Calculated properties

* rhombohedral PbNb₂V₂O₁₁ [R3̄m, rhombohedral]: HSE06 hybrid DFT crystallographic density Dx 4.636 g/cm³, nearest-neighbor distance averaged over all atoms 1.811 Å, lattice constant a 5.544 Å, c-axis lattice parameter 27.09 Å, mean separation ⟨d⟩ between niobium and its 6 closest neighbors 1.969 Å
* orthorhombic Zr₄AgAu₃Zn₈ [Imm2, orthorhombic]: r2SCAN meta-GGA crystallographic density Dx 9.724 g/cm³, nearest-neighbor distance averaged over all atoms 2.729 Å, lattice constant a 6.360 Å, lattice parameter b 8.735 Å, c-axis lattice parameter 9.755 Å, mean separation ⟨d⟩ between gold and its 12 closest neighbors 2.886 Å
* Y2PdPtAs2 [Pmc21]: r2SCAN meta-GGA crystallographic density Dx 8.658 g/cm³, nearest-neighbor distance averaged over all atoms 2.666 Å, lattice constant a 4.291 Å, lattice parameter b 7.402 Å, c-axis lattice parameter 7.598 Å, mean separation ⟨d⟩ between platinum and its 3 closest neighbors 2.489 Å
* orthorhombic Hf₂Zr₄GaSb₂ [Amm2, orthorhombic]: r2SCAN meta-GGA crystallographic density Dx 8.803 g/cm³, nearest-neighbor distance averaged over all atoms 2.854 Å, lattice constant a 3.924 Å, lattice parameter b 13.12 Å, c-axis lattice parameter 7.586 Å, mean separation ⟨d⟩ between hafnium and its 11 closest neighbors 3.103 Å
* B2AsP [Pmc21]: HSE06 hybrid DFT crystallographic density Dx 4.233 g/cm³, nearest-neighbor distance averaged over all atoms 1.978 Å, mean separation ⟨d⟩ between phosphorus and its 4 closest neighbors 1.967 Å, mean separation ⟨d⟩ between arsenic and its 4 closest neighbors 2.054 Å
* rhombohedral Ti₂ZrS₃Se₃ [R3, rhombohedral]: HSE06+D3 crystallographic density Dx 4.360 g/cm³, nearest-neighbor distance averaged over all atoms 2.475 Å, lattice constant a 6.146 Å, c-axis lattice parameter 18.17 Å, mean separation ⟨d⟩ between titanium and its 6 closest neighbors 2.487 Å
* orthorhombic Al₅AsTe₄ [Immm, orthorhombic]: DFT (PBEsol) crystallographic density Dx 5.227 g/cm³, nearest-neighbor distance averaged over all atoms 2.777 Å, lattice constant a 3.975 Å, lattice parameter b 5.675 Å, c-axis lattice parameter 20.28 Å, mean separation ⟨d⟩ between tellurium and its 6 closest neighbors 2.880 Å
* monoclinic Mo₄Pd₃Pt₅ [C2, monoclinic]: r2SCAN meta-GGA crystallographic density Dx 15.44 g/cm³, nearest-neighbor distance averaged over all atoms 2.724 Å, lattice constant a 9.178 Å, lattice parameter b 8.284 Å, c-axis lattice parameter 4.815 Å, conventional unit cell angle β 99.54 °
* monoclinic In₂Ga₂TeSe₂S [Pm, monoclinic]: r2SCAN+D3(BJ) crystallographic density Dx 5.113 g/cm³, nearest-neighbor distance averaged over all atoms 2.491 Å, lattice constant a 6.777 Å, lattice parameter b 3.894 Å, c-axis lattice parameter 8.723 Å, conventional unit cell angle β 104.4 °
* monoclinic Ca₂Rh₂Fe₂AsP₃ [C2, monoclinic]: DFT (PBEsol) crystallographic density Dx 6.151 g/cm³, nearest-neighbor distance averaged over all atoms 2.435 Å, lattice constant a 5.550 Å, lattice parameter b 9.897 Å, c-axis lattice parameter 5.558 Å, conventional unit cell angle β 90.18 °
* monoclinic Mg₂WTeO₈ [P2, monoclinic]: HSE06 hybrid DFT crystallographic density Dx 6.166 g/cm³, nearest-neighbor distance averaged over all atoms 1.887 Å, mean separation ⟨d⟩ between tungsten and its 6 closest neighbors 1.943 Å, mean separation ⟨d⟩ between tellurium and its 6 closest neighbors 1.927 Å
* orthorhombic Zr₃Ti₅Au₂Ag₂ [Imm2, orthorhombic]: r2SCAN meta-GGA crystallographic density Dx 8.322 g/cm³, nearest-neighbor distance averaged over all atoms 2.879 Å, lattice constant a 4.364 Å, lattice parameter b 4.378 Å, c-axis lattice parameter 23.45 Å, mean separation ⟨d⟩ between zirconium and its 12 closest neighbors 3.001 Å